Simulation summary

According to Stillinger-Weber (force field), Cd4Se2STe in Pmm2 (-3% uniaxial strain along [100]) has a mean atomic volume of 28.0 Å3/atom. According to PET-OMat-S (machine-learned potential), pyrite-type ruthenium disulphide has a bulk elastic modulus of 163 GPa. According to LDA, a sheet of MoSSe (remark: doubtful) has a conduction-band effective mass of 0.68 m0. According to r²SCAN+rVV10, Mn2SbBr in R3m has a net spin moment of 0.00 μB per atom.